Crystal & Symmetry & System & Functional & Remark & Result \\
\hline
1T-PtSe2 & P-3m1 & - & r2SCAN & - & electronic DOS in a window of about ±0.2 eV centered on the Fermi energy 0.235 states/eV per atom; ⟨v$_{F}$⟩ 4.375 10⁵ m/s \\
MnPtZn$_{2}$ & No. 123 & under an applied pressure of 2.5 GPa & HSE06 & - & electronic DOS in a window of about ±0.2 eV centered on the Fermi energy 0.338 states/eV per atom; degree of spin polarisation around E$_{F}$ -15.91 %; maximum local spin moment 4.329 μB \\
Ba$_{3}$O & No. 67 & - & HSEsol+SOC & - & volume 53.5 A^3/atom \\
Hg$_{3}$PbS$_{2}$Se$_{2}$ & No. 35 & - & HSE06 & - & computed energy band gap 1.07 eV \\
Ni$_{5}$InP & No. 123 & - & PBEsol & - & bulk modulus B 194 GPa \\
Pt$_{5}$NiGe$_{3}$ & No. 38 & under an applied pressure of 3 GPa & r2SCAN & - & volume 14.7 A^3/atom \\
ordered Mg$_{0.25}$Cd$_{0.25}$Hg$_{0.5}$S & No. 25 & with the lattice vectors of MgCdHg$_{2}$Se$_{4}$ & B3LYP & - & computed energy band gap 1.57 eV \\
RuNiAl$_{2}$ & No. 123 & (100) biaxial strain, ε = +2% & PET-OMat-S (machine-learned potential) & - & volume 13.1 A^3/atom \\
Ag$_{2}$AuIn & No. 123 & with the lattice vectors of Ni$_{2}$AuIn & r2SCAN & - & elastic-constant Debye temperature T$_{D}$ 253.7 K \\
CuNCO & Cmcm & - & HSE06 & - & computed energy band gap 3.01 eV \\
Pt$_{2}$Pd$_{3}$Si$_{4}$ & No. 156 & under an applied pressure of 2.5 GPa & PBEsol & - & computed energy band gap 0.00 eV \\
C$_{12}$H$_{12}$S$_{4}$ & No. 14 & under an applied pressure of 3 GPa & r²SCAN+D3(BJ) & without LO-TO splitting & ω$_{max}$(Γ) 3137 cm⁻¹ \\
ordered Cd$_{0.2}$Hg$_{0.8}$S$_{0.6}$Te$_{0.4}$ & No. 44 & - & r²SCANh & - & computed lowest direct band-gap energy E$_{dir}$ 0.228 eV \\
BiO$_{2}$ & No. 136 & Imma input geometry & MACE-MPA-0 (machine-learned potential) & - & ΔE relative to the rutile structure 0.00 meV per atom \\
V$_{4}$Mn & No. 87 & - & LDA & - & computed energy band gap 0.00 eV \\
Ac2Y4O8IBr & I4/mmm & - & PBEsol & - & hole effective mass (harmonic mean over directions) 1.441 m_e \\